Calculated properties

LAK on r2SCAN geometries run on a-InGaZnO4 obtained at a quenching rate of 3 K ps⁻¹, In atom (bonded to 6 O at 2.15 to 2.31 Å), defect-free quenched configuration #1 (remark: such values missed their lab check, which had only other elements; a learned potential made the glass; the sign means little, as η is near 1) finished: quadrupole coupling C_Q of ¹¹⁵In = -181 MHz